DFT results

a-HfO2 with a surface OH coverage of 6.7 per nm², reaction O-H* + Ru(tmm)(CO)3 → O-Ru(CO)3(tmm·H)* (Ru(tmm)(CO)3 = tricarbonyl(trimethylenemethane)ruthenium) at a full inhibitor layer of 3-hexyne (bound by hexyne + H* → C6H11*; 2.5 per nm²), less one molecule per cell,, slab cell with a surface area of 1.19 nm² by ωB97M-V//r²SCAN+rVV10 (remark: not checked against measurements; from a constrained structure, not a true saddle; one patch of a glass that a learned potential made; the true top may be higher) -> transition-state energy relative to the separated reactants 0.72 eV, surface reaction barrier starting from the adsorbed state 1.61 eV, ΔE_TS, inhibited minus uninhibited surface, each at its best site 0.17 eV
bare (0001) face of ruthenium, reaction [C6H15O3Si]* + RuCp2 → C5H5* + [C6H15O3Si]Ru(C5H5)* (RuCp2 = bis(cyclopentadienyl)ruthenium) at a full inhibitor layer of trimethoxy(propyl)silane (bound by Si(nPr)(OMe)3 → SiC6H15O3* + ½ H2; 1.9 per nm²), slab cell with a surface area of 1.57 nm² by optB88-vdW//r²SCAN+rVV10 (remark: not checked against measurements; a structure isn't fully relaxed; from a constrained structure, not a true saddle) -> transition-state energy relative to the separated reactants 3.73 eV, surface reaction barrier starting from the adsorbed state 4.59 eV
a-SiO2 with a surface OH coverage of 4.1 per nm², reaction O-H* + SiH3(NiPr2) → O-SiH2(NiPr2)* + H2 (SiH3(NiPr2) = (diisopropylamino)silane), slab cell with a surface area of 1.45 nm² by rev-vdW-DF2//r²SCAN+rVV10 (remark: r2SCAN+rVV10 missed its lab check on barriers; one patch of a glass that a learned potential made; the slab has a lower form) -> transition-state energy relative to the separated reactants 0.45 eV
bare (111) face of copper, reaction Si2Cl6 → Si(SiCl3)Cl2* + Cl* at a full inhibitor layer of butanethiol (bound by BuSH → C4H9S* + ½ H2; 6.1 per nm²), less one molecule per cell,, slab cell with a surface area of 1.48 nm² by rev-vdW-DF2//r²SCAN+rVV10 (remark: not checked against measurements) -> transition-state energy relative to the separated reactants 1.08 eV, surface reaction barrier starting from the adsorbed state 1.62 eV, ΔE_TS, inhibited minus uninhibited surface, each at its best site 0.82 eV
amorphous Si3N4 with 4.3×10¹⁴ cm⁻² NH2 and 4.3×10¹⁴ cm⁻² NH, reaction [CH3O3S]* + HfCl4 → Cl* + [CH3O3S]HfCl3 at a full inhibitor layer of methanesulfonic acid (bound by MeSO3H + NH2* → CH3SO3* + NH3; 3.4 per nm²), less one molecule per cell,, slab cell with a surface area of 1.16 nm² by optB88-vdW//r²SCAN+rVV10 (remark: not checked against measurements; its edge-sharing tetrahedra may be unusually reactive; one patch of a glass that a learned potential made; the slab has a lower form) -> transition-state energy relative to the separated reactants 0.84 eV, surface reaction barrier starting from the adsorbed state 2.08 eV, reaction energy from the separated reactants to the adsorbed products 0.48 eV, ΔE_rxn (separated reactants → separated products) 0.56 eV
a-Al2O3 with a surface OH coverage of 7.2 per nm², reaction Mo(CO)6 → Mo(CO)5* + CO at a full inhibitor layer of hexanethiol (bound by HexSH + OH* → C6H13S* + H2O; 4.5 per nm²), slab cell with a surface area of 1.11 nm² by optB88-vdW//r²SCAN+rVV10 (remark: not checked against measurements; from a constrained structure, not a true saddle; one patch of a glass that a learned potential made; the slab has a lower form) -> transition-state energy relative to the separated reactants 4.47 eV, surface reaction barrier starting from the adsorbed state 5.10 eV
clean (100)-oriented TiN surface, reaction [C5H7O2]* + Mo(MeCp)(CO)2(NO) → [C5H7O2]Mo(MeCp)(CO)(NO)* + CO (Mo(MeCp)(CO)2(NO) = dicarbonyl(methylcyclopentadienyl)(nitrosyl)molybdenum) at a full inhibitor layer of acetylacetone (enol) (bound by Hacac → C5H7O2* + ½ H2; 3.4 per nm²), less one molecule per cell,, slab cell with a surface area of 1.78 nm² by optB88-vdW//r²SCAN+rVV10 (remark: not checked against measurements; an unconfirmed saddle) -> transition-state energy relative to the separated reactants 1.30 eV, surface reaction barrier starting from the adsorbed state 2.01 eV
bare (110) face of tungsten, reaction [C5H14NSi]* + SiH2(NEt2)2 → NEt2* + [C5H14NSi]SiH2(NEt2)* (SiH2(NEt2)2 = bis(diethylamino)silane) at a full inhibitor layer of (dimethylamino)trimethylsilane (bound by SiMe3(NMe2) → SiC5H14N* + ½ H2; 2.0 per nm²), slab cell with a surface area of 1.48 nm² by optB88-vdW//r²SCAN+rVV10 (remark: not checked against measurements; from a constrained structure, not a true saddle) -> transition-state energy relative to the separated reactants 3.14 eV, surface reaction barrier starting from the adsorbed state 3.98 eV
bare (110) face of molybdenum, reaction Hf(NMe2)4 → Hf(NMe2)3* + NMe2* (Hf(NMe2)4 = tetrakis(dimethylamido)hafnium) at a full inhibitor layer of ethanol (bound by EtOH → C2H5O* + ½ H2; 5.9 per nm²), slab cell with a surface area of 1.54 nm² by optB88-vdW//r²SCAN+rVV10 (remark: not checked against measurements) -> transition-state energy relative to the separated reactants 2.37 eV, surface reaction barrier starting from the adsorbed state 3.24 eV, ΔE_TS, inhibited minus uninhibited surface, each at its best site 5.12 eV
amorphous TiO2 with 4.1 OH per nm², reaction O-[C5H13O2Si]* + HfCl4 → O-HfCl3* + [C5H13O2Si]Cl* at a full inhibitor layer of trimethoxy(propyl)silane (bound by Si(nPr)(OMe)3 + H* → SiC5H13O2* + CH4O; 2.0 per nm²), less one molecule per cell,, 1.46 nm² cell by ωB97M-V//r²SCAN+rVV10 (remark: not checked against measurements; one patch of a glass that a learned potential made) -> transition-state energy relative to the separated reactants -0.45 eV, surface reaction barrier starting from the adsorbed state 1.55 eV